Q: What does hybrid DFT (HSE06) give for a (100)-oriented Ag2GaBS4 surface (space group I-4) (8.2 Å thick)?
A: The mean nearest-neighbour distance is 2.094 Å, the film thickness (nucleus to nucleus) is 8.308 Å and the minimum distance between any two atoms is 1.806 Å.

Q: What does MACE-MPA-0 (machine-learned potential) give for LiRuO3 (space group C2/m)?
A: The compression modulus is 69 GPa.